Simulation summary

Formula & Symmetry & System & Method & Change in the relaxed work of separation per H atom (its segregation energy from the crystal to the new surface, negative if it embrittles) [eV] & Relative change in the relaxed work of separation (from the pure crystal's) [%] \\
\hline
Al & Fm-3m & cleavage through a sheet of interstitial H in the (111) plane, 3.63 H per nm² or 1 per 4 primitive cells of the plane, neutral cell, cut between atomic planes 2.30 Å apart & r²SCAN & -0.63 & -19.5 \\